{"compound": "ZrSSe/ZrS2 heterobilayer (ZrSSe on top, ordered Se-Zr-S from the bottom) at the midpoint between the AbC AbC and AbC BcA stackings", "system": "sites lettered from the bottom, anions in capitals, strained to a common lattice", "method": "rev-vdW-DF2", "remark": "not checked against measurements; sensitive to the choice of valence shells", "total energy relative to the AbC AbC-stacked bilayer [meV per unit cell]": 30.18, "vertical distance between the nearest atomic planes of adjacent layers [Å]": 3.115}